Computed values

Task: estimate the r2SCAN on HSE06 geometries result for a Zn–Zn defect pair (Zn(Ga)–Zn(Ga)) in α-gallium(III) nitride (charge -1, spin 1/2, about Cs symmetry, nucleus: Ga with 4 N at 1.93 to 1.96 Å, 4.91 Å from the atom with the most spin, mean of 2 alike).
Answer: ⁶⁹Ga quadrupole coupling constant -5.71 MHz and Voronoi spin population of the atom 0.003 electrons